Simulation summary

HSE06 run on LaYInGe [Amm2, no. 38] finished: DOS within ~0.4 eV of EF = 0.581 states/eV per atom
PBEsol run on W3TaSi2C6 [P3m1] finished: ΔHf = 0.32 eV/atom
GFN1-xTB (tight binding) run on ordered Al0.25Ga0.75P0.75Sb0.25 [P3m1, no. 156] (remark: without LO-TO splitting) finished: ω_max(Γ) = 371 1/cm
PBEsol run on SrHOI [P63mc, no. 186], pressure: 1.5 GPa finished: calculated Eg = 3.64 eV
r2SCAN run on Sr3AgPd2Zn3Ga3 [Cm] finished: mean bond length at the Pd site for 6-fold coordination = 2.615 Å, mean bond length at the Ag site for 6-fold coordination = 2.673 Å
HSE06 run on PbGe5 [P-4m2, no. 115] finished: DOS within ~0.4 eV of EF = 0.060 states/eV per atom, modulus of rigidity (Hill average) = 37.65 GPa, Hill Young's modulus EH = 93.14 GPa, C11 = 109.1 GPa, C12 = 30.60 GPa, C13 = 38.50 GPa
HSE06 run on Sc4Cu3 [R-3m, no. 166], keeping the Sc4Ir3 lattice finished: calculated Eg = 0.00 eV
HSE06 run on BaSr2Bi2 [P-3m1, no. 164], keeping the BaSr2Sb2 lattice (remark: without LO-TO splitting) finished: ω_max(Γ) = 128 1/cm
PBEsol run on YAP (yttrium orthoaluminate), biaxial ε∥ = -2.4%, (001) plane (remark: without LO-TO splitting) finished: ω_max(Γ) = 760 1/cm
r2SCAN run on ordered In0.25Ga0.625Al0.125P [P3m1, no. 156] finished: mean atomic volume = 21.6 Å³ per atom
MACE-MPA-0 (machine-learned potential) run on Ta4RhCu [Cmmm, no. 65] finished: mean atomic volume = 16.5 Å³ per atom
HSE06 run on Ca2Li2SeTeF2 [P4mm, no. 99] (remark: without LO-TO splitting) finished: ω_max(Γ) = 434 1/cm